First-principles data

At the rev-vdW-DF2 level, CH3 adsorbed on Al-terminated D023-ZrAl3(110) (remark: this method missed its lab check on binding energies) shows a harmonic free energy of adsorption at 10 Pa (200 °C) of -1.03 eV, a harmonic free energy of adsorption at 10 Pa (300 °C) of -0.81 eV and a harmonic free energy of adsorption at 10 Pa (400 °C) of -0.59 eV.

According to rev-vdW-DF2, RuO4* on Al/Ru-terminated RuAl(110) (remark: this method missed its lab check on binding energies) has a harmonic free energy of adsorption at 10 Pa (200 °C) of -5.03 eV, a harmonic free energy of adsorption at 10 Pa (300 °C) of -4.76 eV and a harmonic free energy of adsorption at 10 Pa (400 °C) of -4.49 eV.

At the rev-vdW-DF2 level, adsorbed AlClI2 on the Al/Cu-terminated (001) facet of the η2 phase of CuAl (lattice parameters a > c > b) (remark: this method missed its lab check on binding energies) shows a harmonic free energy of adsorption at 10 Pa (200 °C) of -1.09 eV, a harmonic free energy of adsorption at 10 Pa (300 °C) of -0.82 eV and a harmonic free energy of adsorption at 10 Pa (400 °C) of -0.56 eV.

At the rev-vdW-DF2 level, adsorbed MoOI on Si-terminated Mo5Si3(110) (remark: this method missed its lab check on binding energies) shows a harmonic free energy of adsorption at 10 Pa (200 °C) of -3.97 eV, a harmonic free energy of adsorption at 10 Pa (300 °C) of -3.67 eV and a harmonic free energy of adsorption at 10 Pa (400 °C) of -3.36 eV.